We ran HSE06 on In on Ga's site next to Mn on Ga's site in wurtzite GaN (P63mc) (charge +2, spin 1, about C1 symmetry, nucleus: Ga with 4 N at 1.92 to 2.04 Å, 3.19 Å from the atom with the most spin) (remark: the isotropic part lacks core polarization) and found that its A_iso(⁶⁹Ga) is 27.4 MHz and its anisotropic part (A∥ − a_iso)/2 of the ⁶⁹Ga hyperfine interaction is 1.71 MHz.